Al1 N1, substitutional phosphorus on the aluminum site, defect charge -2, P in a relaxed off-site position, scattering by free carriers excluded, 1e20 defects per cm³, mean over crystal directions | PBEsol (partly with r2SCAN force constants) + T-matrix and Boltzmann transport (remark: the same calculation in r2SCAN missed its lab check on dopants that give free carriers) | lattice thermal conductivity at 300 K with defect scattering from the mass difference only: 307 W/mK